DFT results

At the Ziman's formula (on r2SCAN's electron-phonon coupling, with PBEsol's spin-orbit correction) level, trigonal AlWSi (P3₂12) shows a temperature coefficient of the phonon-limited resistivity at room temperature (r2SCAN, with any spin-orbit correction) of 0.387 % per K.